Simulation summary

[r2SCAN+U] Rb3Ba2UO6 (C2/m, No. 12): density of states effective mass for electrons = 3.4 m_0, N_c at room temperature = 1.6e+20 cm⁻³, spacing of the two lowest conduction bands in the spin channel of the CBM = 0.15 eV, ΔE from CBM to opposite-spin CBM = 0.01 eV, valence-band density-of-states effective mass = 18 m_0, effective valence band density of states (300 K) = 1.9e+21 cm⁻³
[r²SCAN] CaZnSn (P63/mmc, No. 194): stiffness coefficient c11 = 133 GPa, stiffness coefficient c12 = 35.5 GPa, stiffness coefficient c13 = 20.3 GPa, stiffness coefficient c33 = 51.0 GPa, stiffness coefficient c44 = 30.9 GPa